First-principles data

formula, space group, method, formation energy from the elements [eV/atom]
Co2 Ta2 Ti5 Zn1, "P4/mbm, No. 127", r²SCAN, -0.1
La3 Ni8 Rh1, "R-3m, No. 166", r²SCAN, -0.3
Cu4 Mn1, "I4/m, No. 87", r²SCAN, 0.0
Sr2Cu3Zn, Fmmm, r²SCAN, -0.1
Tl2SrCaF6, P21/c, r²SCAN, -3.2
As3 Ba2 Pd1 Pt4, "P-4m2, No. 115", r²SCAN, -0.7
Na1 Ni1 O8 S2, "P-3, No. 147", r2SCAN+U, -1.5
TaVMn4, F-43m, r²SCAN, 0.0
Ca4In2N, I41/amd, r²SCAN, -0.8
Cs3 Cu1 F9 Pb2, "C2/m, No. 12", r2SCAN+U, -2.6
Cs4PoO4, P-1, r2SCAN+rVV10, -1.4
Cu1 S2 Sc1 Sr1 Te1, "Cmcm, No. 63", r²SCAN, -1.6
ZnSnSb2, P-4m2, r2SCAN+rVV10, -0.1
Cl4 La8 P3 Si1, "R-3m, No. 166", r2SCAN+rVV10, -1.9
CaCuMg14O16, Pmmm, r²SCAN, -2.8
Au2 Cl8 Hg1, "C2/c, No. 15", r2SCAN+rVV10, -0.6
La1 Na1 O8 Se2, "P-1, No. 2", r²SCAN, -1.7
Y3Ga5, Cmcm, r²SCAN, -0.7
La1 Rb3 S6 Tm2, "C2/m, No. 12", r2SCAN+rVV10, -2.2
Mn1 O6 Rb2 Te1, "P-31c, No. 163", r2SCAN+U, -1.7
Al1 Co2 Hf2 In1 Ir2, "P-4m2, No. 115", r²SCAN, -0.7
Ag6 Ge1 Mg1, "P4/mmm, No. 123", r²SCAN, 0.0
C₉H₁₁Cl₃N₂O₃, "P-1, No. 2", r2SCAN+rVV10, -0.3
Fe7Al3H2, Cmmm, r²SCAN, -0.1
Co1 Ti2 Zr1, "P4/mmm, No. 123", r²SCAN, -0.1
As2 Ti1, "Pnnm, No. 58", r²SCAN, -0.7
Pd2 Pt8 Zn1, "C2/m, No. 12", r²SCAN, -0.2
Al1 Cr1 Se3, "P2₁/m, No. 11", r2SCAN+rVV10, -0.9
C₁₀H₁₃CuN₃O₇, "P-1, No. 2", r2SCAN+rVV10, -0.5
Al1 Fe2 Hf2, "Immm, No. 71", r²SCAN, -0.2
Al2 Co1 Fe1 Hf2 Pt2, "P-4m2, No. 115", r²SCAN, -0.8
Bi1 Br6 Cs2 Li1, "Fm-3m, No. 225", r2SCAN+rVV10, -1.6